Computed values

Task: estimate the HSE12s result for Y3CoTe (P21/m, No. 11) (+1.5% shear strain between [010] and [100]).
Answer: calculated band gap 0.00 eV

Task: estimate the BEEF-vdW result for Sc2AsTe (R-3m, No. 166).
Answer: calculated band gap 0.00 eV